Calculated properties

r2SCAN with semicore states gives a Zn atom (bonded to 4 O at 1.94 to 1.99 Å) in amorphous InGaZnO4 (cooled at 3 K/ps) (defect-free, quenched sample 2) (remark: such values missed their lab check; a learned potential made the glass) a ⁶⁷Zn quadrupolar coupling constant C_Q of 20.6 MHz.

LAK on r2SCAN geometries predicts that a Zn atom (bonded to 4 O; 2.59 Å from the defect) at interstitial H (charge -1; as H on metal; nearest metals Zn at 1.7 Å, In at 1.9 Å, Zn at 2.6 Å, Zn at 2.8 Å and Zn at 3.2 Å) in amorphous InZnO_x (In/Zn = 1/3) (remark: such values missed their lab check; a learned potential made the glass; usually not the lowest form at this charge) has a ⁶⁷Zn quadrupolar coupling constant C_Q of 18.9 MHz.